First-principles data

LAK on r²SCAN geometries predicts that an O atom (bonded to 1 In and 2 Ga; 3.51 Å from the defect) at an O vacancy holding one H (charge +1; as H on metal; the missing O was bonded to 1 In, 1 Ga and 1 Zn; nearest metals Ga at 1.7 Å, Zn at 1.9 Å, In at 2.9 Å, Zn at 3.5 Å and Ga at 3.5 Å) in amorphous phase of In-Ga-Zn-O with 1:2:1 cation stoichiometry (remark: such values missed their lab check; a learned potential made the glass; includes a lasting rearrangement of the glass) has a quadrupole coupling C_Q of ¹⁷O of 5.34 MHz.

harmonic transition-state theory on RPBE//rev-vdW-DF2 predicts that surface decomposition of CH$_3$NCH* to CH$_2$NCH* + H* on the Si termination of TaSi$_2$(10-12) (remark: the surface itself rearranges) has a log10 of the backward rate constant in s⁻¹ (300 °C, per site at unit coverages) of 2.8.

optB88-vdW//r²SCAN+rVV10 gives the reaction Ta(NtBu)(NMe2)3 → Ta(NtBu)(NMe2)2* + NMe2* (Ta(NtBu)(NMe2)3 = (tert-butylimido)tris(dimethylamido)tantalum) at a full inhibitor layer of aniline (bound by aniline → C6H6N* + ½ H2; 1.9 per nm²) on bare Ru(0001) (1.57 nm² cell) (remark: not checked against measurements) a reaction energy (from the separated reactants to the adsorbed products) of -0.92 eV.

transition-state theory on r²SCAN+rVV10 predicts that the etch step (*Si)2(*SiH)SiH + HBr(g) → (*Si)2SiHBr + *SiH2 (HBr breaking the Si-Si dimer bond) on Si(100)-(2×1):H with one H on each dimer atom (1.18 nm² cell) (remark: this method missed its lab check on barriers) has a log10 of the rate of crossing the barrier in s⁻¹ (from the gas at 1 Torr, per free site, 25 °C) of -13.8, a log10 of the rate of crossing the barrier in s⁻¹ (from the gas at 1 Torr, per free site, 250 °C) of -6.6, a log10 of the rate of crossing the barrier in s⁻¹ (from the gas at 1 Torr, per free site, 600 °C) of -2.6 and a log10 of the rate constant of crossing the barrier in s⁻¹ (from the adsorbed state, 25 °C) of -7.2.

transition-state theory on ωB97M-V//r²SCAN+rVV10 predicts that the reaction O-TaCl4* + AlMe3 → O-TaMeCl3* + AlMe2Cl (ligand swap with a co-reactant; following O-H* + TaCl5 → O-TaCl4* + HCl; the grafted Ta is bonded to one O and one OH of the surface) on α-cristobalite SiO$_2$(101) with 4.9 single Si-OH groups per nm² (1.63 nm² cell) (remark: not checked against measurements; the products lie above the transition state) has a log10 of the rate constant of crossing the barrier in s⁻¹ (from the adsorbed state, 100 °C) of 9.7, a log10 of the rate constant of crossing the barrier in s⁻¹ (from the adsorbed state, 200 °C) of 10.2, a log10 of the rate constant of crossing the barrier in s⁻¹ (from the adsorbed state, 300 °C) of 10.5 and a log10 of the rate constant of crossing the barrier in s⁻¹ (from the adsorbed state, 400 °C) of 10.7.

LAK on r²SCAN geometries gives an In atom (neighbours O at 2.05, 2.05 and 2.14 Å; nearest metal Zn at 3.34 Å; 1.96 Å from the defect) with the most spin in its sphere at an O vacancy holding one H (charge 0; as H on metal; the missing O was bonded to 2 In and 2 Zn; nearest metals In at 2.0 Å, Zn at 2.0 Å, In at 2.2 Å, Zn at 2.7 Å and Ga at 3.6 Å) in amorphous phase of In-Ga-Zn-O with 5:1:6 cation stoichiometry (remark: not checked against measurements; a learned potential made the glass; the isotropic part lacks core polarization; this form is never the stable one in HSE06) an isotropic ¹¹⁵In hyperfine coupling of 4913 MHz, a principal ¹¹⁵In hyperfine value (smallest in size) of 4791 MHz, a principal ¹¹⁵In hyperfine value (middle in size) of 4793 MHz and a principal ¹¹⁵In hyperfine value (largest in size) of 5157 MHz.

r²SCAN+rVV10 predicts that the reaction GeH3* → GeH2* + H* (decomposition of an adsorbed fragment; the group's H moves to a surface Si atom that is three or more bonds from its site, and its Ge atom bonds to a surface Si atom that is two bonds from its site) at the two atoms of one dimer (Si-GeH3 and Si-H) on otherwise clean silicon (001)-2×1 surface with one phosphorus atom just beneath the site (2.36 nm² cell) (remark: a bare dimer is flat rather than buckled in some state; its electronic state is in doubt) has a H-Si distance at the transition state (a bond that the reaction forms) of 1.69 Å, a Ge-Si distance at the transition state (a bond that the reaction forms) of 4.22 Å, a Ge-H distance at the transition state (a bond that the reaction breaks) of 1.93 Å and a lower bound on the transition state's imaginary frequency of 769 cm-1.

DFT-r2SCAN predicts that the Al adatom on Al-terminated L12 Al3Lu(110) (ideal cut, lowest-energy termination) (remark: this method missed its lab check on pure metals' adatoms; this ideal face wouldn't be stable in equilibrium) has a migration barrier (along [001]) of 1.10 eV and a migration barrier (across [001]) of 0.93 eV.

PBE0-D3(BJ) gives the gas-phase reaction Fe(C6H6)(cod) → Fe(cod) + C6H6 (cod: 1,5-cyclooctadiene) a shortest Fe-C distance to the leaving ligand in the reactant of 2.066 Å, a longest Fe-C distance to the leaving ligand in the reactant of 2.092 Å, a total Wiberg-Mayer bond order to the leaving ligand of 1.72, a Bader charge on the leaving ligand in the reactant of -0.23 e and an electronic dissociation energy to unrelaxed fragments of 196 kJ/mol.

rev-vdW-DF2 on r²SCAN+rVV10 geometries predicts that one Fe atom on suspended single-layer 1H-WSe$_2$ with a pair of neighbouring V_Se in the upper face (remark: the same calculation in r2SCAN+rVV10 missed its lab check) has a binding energy (at its deepest site, against the free atom, positive if bound) of 4.09 eV, an energy relative to the free atom (at the transition state for passing through) of -1.59 eV, an energy relative to an adatom on the pristine sheet (at its deepest site) of -2.55 eV and an energy relative to an adatom on the pristine sheet (at the transition state for passing through) of -0.06 eV.

r²SCAN+rVV10//rev-vdW-DF2 gives surface decomposition of CH$_3$C(CH$_2$)CH$_3$* to CH$_3$C(CH)CH$_3$* + H* on the Al termination of Al$_3$Ti(110) (remark: not checked against measurements) a reaction energy (each species adsorbed separately) of 0.09 eV.

DFT-r2SCAN gives Ni migration by the interstitial mechanism in zinc-blende SiGe [F-43m] (an ordered alloy, path: the lowest for long-range travel, charge 0) (remark: not checked against measurements) a migration barrier of 0.40 eV, a migration volume (positive if pressure raises the barrier) of -3.3 Å³, a slope of the migration barrier with tensile biaxial strain in the (001) plane (minimum over orientations) of 21 meV/%, a slope of the migration barrier with tensile biaxial strain in the (001) plane (maximum over orientations) of 27 meV/%, a slope of the migration barrier with tensile strain under uniaxial stress along [110] (minimum over orientations) of -4 meV/% and a slope of the migration barrier with tensile strain under uniaxial stress along [110] (maximum over orientations) of 29 meV/%.

PBEsol + non-self-consistent spin-orbit coupling on rescaled r²SCAN geometries gives a free-standing (110) slab, 0.41 nm thick, of Ir [Fm-3m, No. 225] (3 atomic layers, 300 K, current along [001]) (remark: not checked against measurements) a ballistic conductance per width of 5.77 G₀/nm, a ballistic conductance per cross-sectional area of 1.10 ×10¹⁵ S/m², a ratio to the bulk's ballistic conductance per area of 0.564 and a ratio to the bulk's conductivity (at the same constant relaxation time) of 0.284.

B2GP-PLYP-D3(BJ)//ωB97X-D3(BJ) gives the gas-phase dissociative ionization e⁻ + GeH2(SMe2) → GeH2 + Me2S⁺ + 2 e⁻ (remark: not checked against measurements) a thermochemical threshold energy at 0 K of 9.55 eV.

r²SCAN-D4//PBE0-D3(BJ) gives the gas-phase reaction MoCp(CO)2(NO) → MoCp(CO)(NO) + CO (remark: this method missed its lab check; a ground state's spin is unsure) a bond dissociation enthalpy at 298 K of 237.9 kJ/mol.

r²SCAN+rVV10 gives the reaction OH* + BuSH → SBu* + H2O (BuSH = butanethiol) on native cobalt oxide, modelled as wurtzite CoO(0001) with 5.7 bridging OH/nm² (1.40 nm² cell) a H-O distance at the transition state (a bond that the reaction forms) of 1.88 Å, a Co-S distance at the transition state (a bond that the reaction forms) of 2.35 Å, a S-H distance at the transition state (a bond that the reaction breaks) of 1.37 Å, a Co-O distance at the transition state (a bond that the reaction breaks, shorter of two) of 1.92 Å, a Co-O distance at the transition state (a bond that the reaction breaks, longer of two) of 3.54 Å and a lower bound on the transition state's imaginary frequency of 100 cm-1.

r²SCAN+rVV10 with PBEsol's Born charges and ε∞ predicts that SrTiO$_3$ (perovskite, 8 f.u. cell, 4 La in place of Sr, 4 Sc in place of Ti) (one quasi-random cell, stress-free, space group P1, pseudocubic axes a ≤ b ≤ c, single domain at 0 K and fixed strain) (remark: this method missed its lab check; seems to include a switch that may be irreversible; the cell is polar, so this may be a frozen ferroelectric's response; omits the quantum motion that keeps real SrTiO3 non-polar) has a permittivity between fields of ±1 MV/cm (along b) of 95.3, a polarization induced by 1 MV/cm (along b, in the stiffer sense) of 4.26 μC/cm², an energy density stored at 1 MV/cm (along b, in the stiffer sense) of 2.04 J/cm³, a polarization induced by 1 MV/cm (along b, in the softer sense) of 12.44 μC/cm² and an energy density stored at 1 MV/cm (along b, in the softer sense) of 4.82 J/cm³.

B2GP-PLYP-D3(BJ)//ωB97X-D3(BJ) predicts that the gas-phase dissociative electron attachment e⁻ + Nb(NtBu)Cl2 → NbCl2 + NtBu⁻ (remark: not checked against measurements) has a thermochemical threshold energy at 0 K of 5.50 eV.

DFT (LDA) predicts that anatase TiO2 with 2 Al for Ti and 1 O vacancy in 8 formula units (lowest arrangement found, (101) film at +2% biaxial strain, space group P-1) (remark: not checked against measurements; for one orientation of the dopants) has a strain energy relative to the stress-free cell of 19.3 meV per formula unit and a mean in-plane stress (positive if tensile) of 4.9 GPa.

LC-ωPBE-D3(BJ)/SMD//B3LYP-D4 gives aqueous Si–C bond cleavage by H2O, assisted by NH$_3$, in the low-k organosilicate model cluster SiF$_3$-CH$_3$ (3 further explicit waters, etchant at 1 mol/L, associative path) (remark: this method missed its lab check; the change with temperature is unreliable) a log10 of the Eyring rate per bond in s⁻¹ (80 °C, 1 mol/L of etchant) of -8.1.

r²SCAN-D4/SMD//B3LYP-D4 predicts that the breaking of the Ge-O bond in a cluster model of GeO$_2$, GeCl(OH)$_2$-OGeH$_3$, on reaction with OH⁻ in the aqueous phase (3 further explicit waters, etchant at 1 mol/L, an alternative to the lowest path found, associative path) (remark: this method missed its lab check) has a Gibbs energy barrier at 25 °C (largest rise from the reactants or any minimum reached first) of 51.7 kJ/mol.

r²SCAN on r²SCAN+rVV10 geometries predicts that an N atom (bonded to 2 H and C) of gaseous butylamine (BuNH2) (isolated molecule) has a Bader charge of N (ground state) of -1.18 e and a Bader charge of N (with the core hole, counting its charge) of -1.16 e.

DFT-r2SCAN predicts that a Mg$_{Zn}$-O$_{i}$ pair in Ga1 In1 O4 Zn1 [P2/m, No. 10] (with its cations ordered, in its lowest form at each charge) (remark: the pair may not be bound; not checked against measurements) has a transition level above valence band (0/-2) of 1.62 eV, a pressure coefficient of the transition level's height above the valence band (0/-2) of -11 meV/GPa and a pressure coefficient of the transition level's depth below the conduction band (0/-2) of 31 meV/GPa.

r²SCAN+rVV10//rev-vdW-DF2 gives the dissociation step Mo(NH$_2$)(HF)F$_5$(ad) → Mo(NH$_2$)F$_5$(ad) + HF(ad) on β-Mo$_2$N(001) with mixed Mo/N termination (remark: this method puts whole depositions too far uphill; may include the slab's own magnetism) a reaction energy (each species adsorbed separately) of -0.03 eV.

scalar-relativistic r²SCAN gives an isolated neutral P–Pd atom pair (lowest electronic state found, spin-unrestricted) a net number of unpaired spins (0.25 Å apart) of 1, a net number of unpaired spins (0.3 Å apart) of 3, a net number of unpaired spins (0.35 Å apart) of 1, a net number of unpaired spins (0.4 Å apart) of 1, a net number of unpaired spins (0.45 Å apart) of 1 and a net number of unpaired spins (0.5 Å apart) of 1.

(RPA+rSE)@PBEsol//r²SCAN+rVV10 predicts that the reaction HF(g) → HF(surface, split or whole) on β-Si3N4(0001) with 6.0 F and 6.0 NH per nm², after adsorbing 4.0 HF per nm² (1.50 nm² cell) (remark: not checked against measurements; a rebuilt layer, which a real surface needn't reach) has a mean reaction energy (from zero up to this coverage) of -0.94 eV.

ωB97M-V//ωB97X-D3(BJ) predicts that the gas-phase reaction SO$_2$Br⁻ → SOBr⁻ + O (remark: not checked against measurements; a ground state's spin is unsure) has a dissociation energy at 0 K of 5.85 eV.

B2GP-PLYP-D3(BJ)//ωB97X-D3(BJ) predicts that the electron-induced loss of a singly charged iodine cation from gas-phase AlBrI$_2$ leaving neutral AlBrI and 2 free electrons (remark: not checked against measurements) has a thermochemical threshold energy at 0 K of 13.61 eV.

PBE0-D3(BJ)//ωB97X-D3(BJ) gives the gas-phase protolysis RhCl3 + CH3OH → Rh(CH3O)Cl2 + HCl (remark: the same calculation in ωB97M-V missed its lab check on transition metals' reaction enthalpies; a ground state's spin is unsure) a reaction enthalpy at 298 K of 14.0 kJ/mol.

DFT-PBEsol predicts that the bcc-Mo asymmetric 52.2° Σ75 (3 -4 0)/(2 -11 10) grain boundary with H impurities (lowest arrangement found, 2.69 solute atoms per nm²) (remark: not checked against measurements) has a segregation energy from its most stable site in bulk Mo (negative if bound) (mean per solute atom) of -0.91 eV.

optB86b-vdW gives monolayer MoSe$_2$ sandwiched between two WSe$_2$ monolayers in the AbA BaB AbA configuration (sites lettered from the bottom, anions in capitals, strained to a common lattice) (remark: not checked against measurements) a lattice constant of 3.295 Å, an interlayer binding energy (per interface) of 25.38 meV/Å², an electrostatic potential step (vacuum above minus below) of 0.0 mV and an out-of-plane 2D polarization (positive upward) of 0.000 pC/m.

RPBE gives O at the fcc Cu Σ7(111) twist grain boundary (one solute atom per 1.16 nm²) (remark: only its sign in r2SCAN was checked against measurements) a Rice-Wang change in the work of separation per solute atom (negative if embrittling) (solute at its most stable site on either fracture surface) of -1.17 eV.